DFT results

[PET-OMat-S (machine-learned potential)] Cd8S3Se4Te (P4/mmm) (remark: without LO-TO splitting): top zone-centre optical mode = 221 1/cm
[MACE-MPA-0 (machine-learned potential)] NiAuAgIn (F-43m) (remark: without LO-TO splitting): top zone-centre optical mode = 153 1/cm